We ran MACE-MPA-0 (machine-learned potential) on a neutral vacant Si site in ordered Ge1.5Si1.5N4 (P-6) (pure-element reservoirs, 28-atom supercell) and found that its E_f is 11.43 eV. We ran PET-OMat-S (machine-learned potential) on a neutral Ti-on-Pt antisite in TiPtSi (F-43m) (pure-element reservoirs, 24-atom supercell) and found that its E_f is 4.52 eV. When a neutral Zr vacancy in HfZrSe2Te2 (P3m1) (24-atom cell, from the pure elements) is calculated with PBE+D3(BJ) (remark: doubtful: the cell, or its vacuum, may be too small for this result), the E_f is 5.09 eV. When a neutral vacant In site (site 3 of 3) in ordered In0.75Ga0.25Se (P3m1) (pure-element reservoirs, 32-atom supercell) is calculated with PET-OMAD-S (machine-learned potential) (remark: doubtful: it includes the strain energy of another functional's geometry), the E_f is 2.15 eV. We ran PET-MAD-S 1.6 (machine-learned potential) on a neutral Si-on-Ge antisite (next to 2 Ge and 2 Si) in ordered Ge0.75Si0.25 (Imm2) (in the germanium-rich limit, using a cell of 32 atoms) and found that its E_f is -0.07 eV. When a neutral Ti-on-Zr antisite in ordered BaZr0.5Ti0.5O3 (Fm-3m) (pure-element reservoirs, 40-atom supercell) is calculated with r²SCAN, the E_f is 1.03 eV. When a neutral vacant Ge site (site 2 of 4) in ordered Sn0.125Si0.375Ge0.5 (R3m) (pure-element reservoirs, 32-atom supercell) is calculated with revPBE (remark: doubtful: it includes the strain energy of another functional's geometry), the E_f is 2.29 eV. When a neutral vacant In site in ordered In0.5Al1.5O3 (R3) (pure-element reservoirs, 40-atom supercell) is calculated with GGA-PBEsol (remark: doubtful: it includes the strain energy of another functional's geometry), the E_f is 7.93 eV. When a neutral Y-on-Ta antisite in M'-YTaO4 (P2/c) (pure-element reservoirs, 24-atom supercell) is calculated with optB88-vdW (remark: doubtful: it includes the strain energy of another functional's geometry), the E_f is 3.96 eV. When a neutral vacant Hf site in Hf2ZrNbO8 (Amm2) (pure-element reservoirs, 24-atom supercell) is calculated with MACE-MPA-0 (machine-learned potential), the E_f is 10.64 eV. When a neutral Sn-on-Ge antisite (site 2 of 9) in ordered Sn0.25Ge0.75 (Cm) (in the tin-rich limit, using a cell of 24 atoms) is calculated with PET-OMat-S (machine-learned potential), the E_f is 0.06 eV. When a neutral vacant Sn site in AuMnSn (F-43m) (pure-element reservoirs, 24-atom supercell) is calculated with MACE-MPA-0 (machine-learned potential), the E_f is 1.75 eV. We ran vdW-DF2 on a neutral vacant S site (next to 2 Hf and 1 Zr) in ordered Hf0.5Zr0.25Ti0.25S2 (P2/m) (pure-element reservoirs, 24-atom supercell) (remark: doubtful: it includes the strain energy of another functional's geometry) and found that its E_f is 3.74 eV. We ran rev-vdW-DF2 on a neutral Mo-on-S antisite (site 3 of 3) in ordered W0.5Mo0.5S1.5Te0.5 (P3m1) (pure-element reservoirs, 24-atom supercell) and found that its E_f is 5.65 eV. We ran RPBE on a neutral Ga-on-Al antisite (site 1 of 2) in ordered Ga0.2Al0.8Sb (Imm2) (pure-element reservoirs, 30-atom supercell) (remark: doubtful: it includes the strain energy of another functional's geometry) and found that its E_f is 0.04 eV. When a neutral Zr-on-Hf antisite in ordered Hf0.5Zr0.5O2 (Pc) (pure-element reservoirs, 24-atom supercell) is calculated with MACE-MPA-0 (machine-learned potential), the E_f is 0.63 eV. We ran GGA-PBE on a neutral native O interstitial in rutile-type IrO2 (in the iridium-rich limit, using a cell of 24 atoms) and found that its E_f is 4.68 eV. We ran PBE+D3(BJ) on a neutral S-on-Se antisite in ZrSSe (P3m1) (27-atom cell, from the pure elements) and found that its E_f is -0.49 eV. We ran PBE+D3(BJ) on a neutral vanadium-on-Mo antisite in MoVS2Te2 (P3m1) (pure-element reservoirs, 24-atom supercell) and found that its E_f is -0.01 eV. We ran GGA-PBEsol on a neutral native B interstitial in Al5BN6 (R3) (pure-element reservoirs, 48-atom supercell) and found that its E_f is 4.78 eV. When a neutral vacant O site (4-fold site) in ordered Zr0.75Ti0.25O2 (I-42m) (pure-element reservoirs, 24-atom supercell) is calculated with optB88-vdW (remark: doubtful: it includes the strain energy of another functional's geometry), the E_f is 5.98 eV. When a neutral vacant Si site (site 1 of 2) in TaTi3Si4 (Pmmm) (pure-element reservoirs, 32-atom supercell) is calculated with MACE-MPA-0 (machine-learned potential), the E_f is 1.65 eV. We ran GGA-PBEsol on a neutral O vacancy (next to 2 Nb) in Ba3MgNb2O9 (P-3m1) (30-atom cell, from the pure elements) and found that its E_f is 6.24 eV. When a neutral native N interstitial in TiNb2CN2 (I4mm) (pure-element reservoirs, 30-atom supercell) is calculated with GGA-PBE, the E_f is 3.62 eV. We ran SevenNet-0 (machine-learned potential) on a neutral vacant O site (next to 1 Mg and 3 Zn) in ordered Mg0.5Zn0.5O (Cm) (+3% biaxial (11-20) strain, 32-atom supercell, elemental reference states) and found that its E_f is 4.92 eV. When a neutral Zr vacancy (site 3 of 4) in Zr6CN5 (P2/m) (24-atom cell, from the pure elements) is calculated with r²SCAN (remark: doubtful: it includes the strain energy of another functional's geometry), the E_f is 4.04 eV. When a neutral vacant F site (site 3 of 4) in Mg3NiF8 (P2/m) (pure-element reservoirs, 24-atom supercell) is calculated with GGA-PBEsol, the E_f is 4.43 eV. We ran DFT-LDA on a neutral vacant Ta site (site 2 of 3) in HfTa2C3 (P-3m1) (pure-element reservoirs, 48-atom supercell) (remark: doubtful: it includes the strain energy of another functional's geometry) and found that its E_f is 5.40 eV. When a neutral In-on-Ga antisite in InGa (Pm-3m) (32-atom cell, Ga-rich) is calculated with GGA-PBEsol, the E_f is -0.12 eV. When a neutral W vacancy in ZrWC (P3m1) (27-atom cell, from the pure elements) is calculated with PET-MAD-S 1.6 (machine-learned potential), the E_f is 3.59 eV. We ran MACE-MPA-0 (machine-learned potential) on a neutral B interstitial in W2MoN3 (P-6m2) (+2% biaxial (0001) strain, 24-atom supercell, elemental reference states) and found that its E_f is 2.96 eV. We ran GGA-PBE on a neutral vacant Sn site (next to 4 Ge) in ordered Sn0.3Ge0.3Si0.4 (Cm) (pure-element reservoirs, 30-atom supercell) (remark: doubtful) and found that its E_f is 1.56 eV.